DFT results

r2SCAN (VASP) predicts that Na in an interstitial site at the intrinsic (111) stacking fault in aluminum monophosphide in F-43m (+1 charge state, referenced to its preferred bulk site on the energetically favored side of the polar fault) (remark: not checked against measurements; uncertain by about 0.005 eV from the potential step across the fault) has a relative defect energy ΔE at a site with 3 phosphorus and 3 aluminum neighbours, 1.5 Å from the fault mid-plane on the cation-face side of -0.610 eV, a relative energy of the site coordinated by 3 P and 3 Al atoms, 1.6 Å from the fault centre towards the anion-terminated face of -0.578 eV, a relative defect energy ΔE at a site with 4 aluminum and 6 phosphorus neighbours, 4.3 Å from the fault mid-plane on the cation-face side of -0.007 eV, a relative defect energy ΔE at a site neighbouring 4 P, 4.4 Å from the fault mid-plane on the anion-face side of 0.117 eV, a relative energy of the site coordinated by 4 Al and 6 P atoms, 5.1 Å from the fault centre towards the anion-terminated face of 0.059 eV and a relative defect energy ΔE at a site neighbouring 4 P, 10.7 Å from the fault mid-plane on the anion-face side of 0.130 eV.
PBEsol on rescaled r2SCAN geometries (VASP) gives carbon on a phosphorus site at an antiphase domain boundary lying on (110) in gallium monophosphide in F-43m (after in-plane sliding from the ideal configuration, defect charge -1, with respect to the same defect in the bulk) (remark: not checked against measurements; the reference site may not be converged) a relative energy of the site adjacent to 1 P and 3 Ga atoms at a distance of 1.0 Å from the middle of the fault of -0.090 eV and a site energy at 2.9 Å from the fault center with 4 Ga neighbors of -0.077 eV.
HSE06 on r2SCAN geometries (VASP) gives Ge_Si at the (111) intrinsic stacking fault in carborundum in F-43m (defect charge 0, its bulk site taken as zero) (remark: not checked against measurements) a segregation energy in a hexagonally stacked layer 0.3 Å from the fault centre towards the cation face of -0.007 eV and a relative energy of the site in a hexagonally stacked layer 2.2 Å from the fault centre towards the anion-terminated face of -0.017 eV.
PBEsol on rescaled r2SCAN geometries (VASP) gives substitutional Bi solute on the Ge site at a coherent (111) twin boundary in germanium in Fd-3m (defect charge +1, its bulk site taken as zero) (remark: not checked against measurements) an E_site at d = 1.2 Å from the fault center (hexagonal layer) of -0.071 eV and a segregation energy in a cubic-stacked layer 2.1 Å from the fault centre of -0.020 eV.
r2SCAN (VASP) gives C on Ga's site at the coherent twin boundary on (111) in GaAs in F-43m (a rotation twin, charge +1, relative to its site in the bulk on the polar fault's lower-energy side) (remark: not checked against measurements; uncertain by about 0.005 eV from the potential step across the fault) a relative energy of the site in a hexagonally stacked layer 1.2 Å from the fault centre towards the anion-terminated face of 0.030 eV, a site energy at 2.0 Å from the fault center toward the cation face (cubic stacking) of -0.036 eV, a site energy at 4.5 Å from the fault center toward the anion face (cubic stacking) of 0.015 eV and a site energy at 5.3 Å from the fault center toward the cation face (cubic stacking) of -0.005 eV.
PBEsol on rescaled r2SCAN geometries (VASP) gives Zr_Si at the (111) extrinsic stacking fault in elemental silicon in Fd-3m (defect charge 0, its bulk site taken as zero) (remark: not checked against measurements; a lower structure may be missing) a segregation energy in a cubic-stacked layer 1.2 Å from the fault centre of -0.569 eV and an E_site at d = 2.0 Å from the fault center (hexagonal layer) of 0.338 eV.
r2SCAN (VASP) predicts that substitutional Te solute on the Al site at a coherent (111) twin boundary in aluminium in Fm-3m (relative to the bulk site) (remark: not checked against measurements) has an E_site at d = 0.0 Å from the fault center (hexagonal layer) of -0.129 eV, a segregation energy in a cubic-stacked layer 2.3 Å from the fault centre of -0.039 eV, a segregation energy in a cubic-stacked layer 4.6 Å from the fault centre of -0.020 eV and a segregation energy in a cubic-stacked layer 6.9 Å from the fault centre of -0.014 eV.
GGA-PBEsol predicts that the Si solute atom at the (110) surface of molybdenum in Im-3m ((5 4 -1) vicinal without reconstruction, 11.5 Å wide terraces separated by steps running along [1-11], Si–Si spacing 8.1 Å parallel to the steps, with respect to Si replacing an outermost-layer Mo atom midway between steps) (remark: not checked against measurements) has a site energy E_site of an impurity substituting for a host Mo atom in the step-edge row of -0.24 eV, a site energy E_site of an impurity substituting for an outermost-layer Mo atom at the bottom of the step of 0.82 eV, a site energy as a step-attached adatom (extra Mo atom referenced to the bulk) of 0.19 eV and a site energy as a terrace adatom (extra Mo atom referenced to the bulk) of 1.00 eV.
r2SCAN (VASP) predicts that Ru on Al's site at the antiphase boundary on (111) in Al3Sc in Pm-3m (with a shift of 1/2[1-10], relative to its site in the bulk) (remark: not checked against measurements) has a relative energy of the site adjacent to 8 Al and 4 Sc atoms at a distance of 1.1 Å from the middle of the fault of 0.073 eV, a relative energy of the site adjacent to 9 Al and 3 Sc atoms at a distance of 1.1 Å from the middle of the fault of -0.326 eV, a relative energy of the site adjacent to 4 Sc and 8 Al atoms at a distance of 3.5 Å from the middle of the fault of 0.198 eV and a relative energy of the site adjacent to 4 Sc and 8 Al atoms at a distance of 10.6 Å from the middle of the fault of -0.001 eV.
r2SCAN (VASP) gives Se_Ag at the (111) intrinsic stacking fault in metallic silver in Fm-3m (relative to the bulk site) (remark: not checked against measurements) an E_site at d = 1.2 Å from the fault center (hexagonal layer) of -0.060 eV, a segregation energy in a cubic-stacked layer 3.6 Å from the fault centre of -0.031 eV, a segregation energy in a cubic-stacked layer 5.9 Å from the fault centre of -0.008 eV and a segregation energy in a cubic-stacked layer 10.7 Å from the fault centre of -0.002 eV.
PBEsol on rescaled r2SCAN geometries (VASP) gives Y_Al at the (111) intrinsic stacking fault in aluminium nitride in F-43m (defect charge 0, its bulk site taken as zero) (remark: not checked against measurements) a segregation energy in a hexagonally stacked layer 0.3 Å from the fault centre towards the cation face of -0.053 eV, a relative energy of the site in a hexagonally stacked layer 2.2 Å from the fault centre towards the anion-terminated face of 0.040 eV and a site energy at 2.8 Å from the fault center toward the cation face (cubic stacking) of -0.129 eV.
RPBE on rescaled r2SCAN geometries (VASP) predicts that Hf_Ru at the (111) intrinsic stacking fault in elemental ruthenium in Fm-3m (relative to the bulk site) (remark: not checked against measurements) has an E_site at d = 1.1 Å from the fault center (hexagonal layer) of 0.448 eV, a segregation energy in a cubic-stacked layer 3.2 Å from the fault centre of 0.087 eV and a segregation energy in a cubic-stacked layer 5.4 Å from the fault centre of -0.081 eV.